formula; system; method; remark; result
TiSi2(111) (Fddd)/Ca3SnO(100); -; r2SCAN+rVV10; -; "shortest film–substrate distance 1.73 angstrom; interfacial dipole shift 2.54 eV"
SrP(10-10) covered by SrTiO3(100); -; r2SCAN+rVV10 with HSE06 band edges; -; "ΔEv (film relative to the substrate) -3.11 eV; ΔEc (film relative to the substrate) -0.91 eV"
Ti2AlC(0001)/TaAs2(20-1); -; r2SCAN+rVV10; -; "W_sep 4.52 J/m^2; shortest film–substrate distance 2.47 angstrom; contact potential Vc -0.39 eV"
KCuO2(010)/BaAl2O4(0001); -; r2SCAN+rVV10; -; "W_sep 1.58 J/m^2; shortest film–substrate distance 1.89 angstrom; interfacial dipole shift -3.61 eV"
vertical GeH/BiOBr heterostructure of monolayers; -; r2SCAN+rVV10; -; "binding energy per unit area 7.68 meV/Å²; d_interlayer 2.731 angstrom; dipole-induced potential step at the interface 0.038 eV"
BiOF(001) covered by Se(10-10); -; r2SCAN+rVV10 with HSE06 band edges; -; ΔEv (film relative to the substrate) 1.84 eV
4H-SiC channel with a B0.8Sn0.2O1.6 dielectric; -; r²SCAN; a learned potential made the glass; "insulator mass density ρ 2.708 g/cm³; insulator's high-frequency relative permittivity ε∞ 2.377"
RbAu(110) covered by HgCdTe2(100) [zincblende (110)]; -; r2SCAN+rVV10 with HSE06 band edges; -; "ΔEv (film relative to the substrate) -0.35 eV; ΔEc (film relative to the substrate) -0.09 eV"
I-42m Zr3GeO8(001) on I4/mmm WSi2(001); -; r2SCAN+rVV10; this method missed its lab check; "total (electronic + ionic) dielectric constant of the film's bulk phase along the interface normal 15.7; high-frequency relative permittivity ε∞ of the film's bulk crystal along the interface normal 4.56"
CuZn(110) on ZrO2-ended BaZrO3(001) (cubic perovskite structure); -; r2SCAN+rVV10 with HSE06 band edges; -; n-type Schottky barrier 1.67 eV
Fm-3m KCl(100) on I4/mmm CaO2(001); -; r2SCAN+rVV10; -; "W_sep 0.31 J/m^2; shortest film–substrate distance 2.69 angstrom; interfacial dipole shift -0.20 eV"
KTaO3/SrZr0.75Sn0.25O3 on PbSnO3(001); -; a dielectric-dependent hybrid + spin-orbit coupling; -; "ΔEv (first layer relative to the second layer) 0.535 eV; theoretical energy gap of the first layer 3.604 eV; theoretical energy gap of the second layer 6.299 eV"
IrSi–ZnSe(001) interface; -; r²SCAN; -; interfacial energy σ 1.81 J/m^2
InxGa1−xP (x = 0.75)/GaAs1−xPx (x = 0.5625) (substrate: GaAs(001)); -; HSE06 + spin-orbit coupling; -; "ΔEc (second layer relative to the first layer) 0.303 eV; ΔEv (first layer relative to the second layer) -0.207 eV; theoretical energy gap of the first layer 1.615 eV; theoretical energy gap of the second layer 1.711 eV"
R-3c Al2O3(0001) on P-6m2 WN(0001); -; r2SCAN+rVV10; this method missed its lab check; out-of-plane ε∞ of the film 3.09
KNbO3(100)/Cu2ZnSnSe4(100); -; r2SCAN+rVV10; -; "W_sep 0.36 J/m^2; shortest film–substrate distance 1.86 angstrom; interfacial dipole shift -2.58 eV"
Fddd Sc2Se3(001) on Ia-3 Dy2O3(110); -; r2SCAN+rVV10 with HSE06 band edges; 4f levels left out; "ΔEv (film relative to the substrate) 2.37 eV; ΔEc (film relative to the substrate) -1.87 eV"
KAlF4(001)/cubic ZrO2(110); -; r2SCAN+rVV10; -; "W_sep 0.53 J/m^2; shortest film–substrate distance 2.38 angstrom; interfacial dipole shift -2.52 eV"
ZrRu(110) contact to ZrSe2(0001); -; r2SCAN+rVV10 with HSE06 band edges; this method failed a lab check: a barrier's change between two metals on one substrate; "n-type Schottky barrier 0.14 eV; p-type Schottky barrier 0.70 eV"
Cu(111)/TiB(210) (FeB structure) interface; -; r2SCAN+rVV10; -; "W_sep 3.46 J/m^2; W_adh (upper limit 2 × metal surface energy) 3.46 J/m^2; equilibrium wetting angle θeq 30 deg; vertical distance across the interface 1.68 angstrom"
AlSb(110)/Si(110); -; r2SCAN+rVV10; -; "W_sep 1.68 J/m^2; shortest film–substrate distance 2.40 angstrom; interfacial dipole shift -0.66 eV"
F-43m ZnS(110) on P42/mnm SnO2(100); -; r2SCAN+rVV10; -; "W_sep 0.39 J/m^2; shortest film–substrate distance 2.03 angstrom; interfacial dipole shift -0.37 eV"
interface between FeIr and HfO2; -; r²SCAN; a learned potential made the glass; "work function Φ of the detached electrode 4.560 eV; unrelaxed work of separation 2.095 J/m^2"
Te replacing Si at the interface between C49-TiSi2(131) and Si(111); areal density 1.3 × 10¹⁴ cm⁻²; HSE; "an idealized interface; the same calculation in r2SCAN failed its lab check"; "electron barrier height 0.42 eV; Schottky barrier height to p-type material, φBp 0.73 eV"